DFT results

(111) cleavage through a layer of substitutional Sn on Si sites in cubic cobalt disilicide (Fm-3m) (fluorite-type structure, 2.05 Sn per nm² or 1 per 4 primitive cells of the plane, neutral cell, cut between atomic planes 1.53 Å apart, with Si outermost on both sides) was studied in r2SCAN, where its rigid separation energy in the large-separation limit equals 3.067 J/m².
a single Ta atom adsorbed on a suspended 2H-WS<sub>2</sub> monolayer was studied in r²SCAN+rVV10 (remark: the same atoms are lower as another defect; such values missed their lab check), where its charge-state transition level (0/+) referenced to the VBM equals 0.90 eV, its charge-state transition level (0/+) under the CBM equals 1.07 eV, its ε(+1/0) vs. vacuum equals -5.05 eV, its charge-state transition level (-/0) referenced to the VBM equals 1.91 eV, its charge-state transition level (-/0) under the CBM equals 0.06 eV and its ε(0/-1) vs. vacuum equals -4.04 eV.
Within ωB97M-V//ωB97X-D3(BJ), the gas-phase ligand-exchange reaction RhCl3 + SiH(CH3)3 → RhHCl2 + SiCl(CH3)3 (remark: not checked against measurements; a ground state's spin is unsure) is found to have an enthalpy of reaction at 298 K of -139.0 kJ mol⁻¹, a free enthalpy of reaction Δ<sub>r</sub>G at 100 °C and 1 bar of -145.0 kJ mol⁻¹, a free enthalpy of reaction Δ<sub>r</sub>G at 200 °C and 1 bar of -146.8 kJ mol⁻¹, a free enthalpy of reaction Δ<sub>r</sub>G at 300 °C and 1 bar of -148.7 kJ mol⁻¹ and a free enthalpy of reaction Δ<sub>r</sub>G at 400 °C and 1 bar of -150.6 kJ mol⁻¹.
Within HSE06 on r²SCAN geometries, an O atom (bonded to 1 In and 2 Ga; 3.67 Å from the defect) at an O vacancy holding two H (charge +2; as one H on metal and a hydroxyl; the missing O was bonded to 3 Ga; nearest metals Ga at 1.9 Å, Ga at 2.2 Å, Ga at 2.3 Å, In at 3.5 Å and Ga at 3.7 Å) in amorphous indium gallium oxide with an atomic In:Ga ratio of 1:5 (remark: such values missed their lab check; a learned potential made the glass) is found to have a ¹⁷O C_Q of 5.60 MHz.